Computed values

formula  symmetry  case  functional  remark  result
NbV2  Fd-3m  -  PET-OMat-S (machine-learned potential)  -  shear modulus (Hill average) 39.21 GPa; Young's modulus (Hill average) 109.1 GPa; elastic constant C11 222.9 GPa; elastic constant C12 140.5 GPa; elastic constant C44 37.93 GPa; Poisson's ratio (Hill average) 0.392
BaGa₂H₆  R3m  -  PET-MAD-S 1.6+D3(BJ) (machine-learned potential)  -  volume 16.0 Å³/atom
Hf₂SSeTe₂  Imm2  -  PBEsol  -  volume 27.4 Å³/atom
GaHfMn  I4mm  -  LDA  -  shear modulus (Hill average) 71.54 GPa; Young's modulus (Hill average) 188.7 GPa; elastic constant C11 265.8 GPa; elastic constant C12 116.4 GPa; elastic constant C13 142.7 GPa; elastic constant C33 226.2 GPa
ZrSeTe  C2/m  +1.6% uniaxial strain along [100], other dimensions held  HSE06  doubtful  calculated band gap 0.26 eV
Ba₃Hf₄O₁₂Sr  Amm2  ε_biax = +1.2% in the (001) plane  PET-MAD-S 1.6 (machine-learned potential)  -  volume 14.6 Å³/atom
GaVO4  I41/amd  at 6 GPa  PBEsol  -  calculated smallest direct gap 2.749 eV
Rb2NaAuO  P4/mmm  on the lattice of K2NaAuO  SCAN0  -  calculated band gap 2.30 eV
tantalum diselenide (TaSe₂)  P6₃/mmc  -  PBEsol  -  resistivity times mean free path, ρλ (along c) 40.74 10⁻¹⁶ Ω m²
PtBiTe  Pmn21  -  r2SCAN  -  formation energy -0.36 eV/atom
AlNbPd₂  P4/mmm  -  PET-OMAD-S (machine-learned potential)  -  volume 14.9 Å³/atom
S₃Se₃Ti₂V  P3m1  -  rVV10  -  formation energy -1.12 eV/atom
LaMgNi₂P₂  P-3m1  ε_biax = -1% in the (11-20) plane  PBEsol+DMFT  -  largest lasting moment of a d shell in the paramagnet 0.066 μB; largest instantaneous moment of a d shell 0.948 μB; mass enhancement of the quasiparticles 1.208
Al2TeSe4  I4/m  -  r2SCAN  -  formation energy -0.73 eV/atom
Pb₄SSnTe₄  R3m  -  PBEsol  -  elastic constant C13 36.76 GPa; elastic constant C33 67.64 GPa; elastic constant C44 46.76 GPa; Poisson's ratio (Hill average) 0.252; longitudinal speed of sound in a polycrystal 3.285 km/s; transverse speed of sound in a polycrystal 1.892 km/s
Al₂CsKPb₂  P4mm  -  SCAN+rVV10  -  volume 33.5 Å³/atom